Computed values

[r2SCAN+U] FeSnB2O6 [P-1]: C45 = 12.7 GPa, C46 = -18.0 GPa, C56 = -2.3 GPa
[r2SCAN+rVV10] CuTiPS5 [P-1]: C24 = -1.0 GPa, C25 = 0.9 GPa, C26 = -0.5 GPa, C34 = 1.7 GPa, C35 = -1.0 GPa, C36 = 1.8 GPa
[r2SCAN] ordered Ba0.2Ca0.8Au [P4/mmm]: C11 = 73.7 GPa, C12 = 39.1 GPa, C13 = 38.7 GPa, C33 = 78.6 GPa, C44 = 21.7 GPa, C66 = 20.9 GPa
[r2SCAN] Ni3Sn-type La3Al [P63/mmc]: C11 = 61.0 GPa, C12 = 28.4 GPa, C13 = 24.2 GPa, C33 = 73.9 GPa, C44 = 23.4 GPa
[r2SCAN+rVV10] Ga2AuCuTe4 [I-4]: C16 = 0.2 GPa
[r2SCAN] In2CuHf [P4/mmm]: C11 = 165 GPa, C12 = 76.5 GPa, C13 = 74.0 GPa, C33 = 174 GPa, C44 = 66.5 GPa, C66 = 61.9 GPa
[r2SCAN+U] NiMn2O4 (nickel manganite) [Imma]: C11 = 290 GPa, C12 = 107 GPa, C13 = 140 GPa, C22 = 247 GPa, C23 = 161 GPa, C33 = 225 GPa
[r2SCAN] Ni5Co [C2/m]: C11 = 330 GPa, C12 = 168 GPa, C13 = 160 GPa, C22 = 409 GPa, C23 = 88.6 GPa, C33 = 413 GPa
[r2SCAN] Ca2LaSbO6 [R-3]: C11 = 239 GPa, C12 = 106 GPa, C13 = 72.0 GPa, C33 = 190 GPa, C44 = 59.9 GPa, C14 = -9.6 GPa
[r2SCAN] Y2NiB10 [Pbam]: C11 = 349 GPa, C12 = 163 GPa, C13 = 55.1 GPa, C22 = 366 GPa, C23 = 46.5 GPa, C33 = 493 GPa
[r2SCAN+rVV10] ZnSnAs2 [P-4m2]: C11 = 121 GPa, C12 = 26.4 GPa, C13 = 49.9 GPa, C33 = 95.2 GPa, C44 = 47.3 GPa, C66 = 24.2 GPa
[r2SCAN] TiMg14Y [Pm]: C11 = 76.6 GPa, C12 = 27.6 GPa, C13 = 21.7 GPa, C22 = 84.3 GPa, C23 = 18.3 GPa, C33 = 73.1 GPa